DFT results

AsGa6 in R-3m
functional: r2SCAN
D_calc: 5.10 g/cm^3
energy relative to competing phases: 105 meV/atom
cohesion energy: 2.87 eV/atom
Fermi-level density of states: 0.12 per eV per atom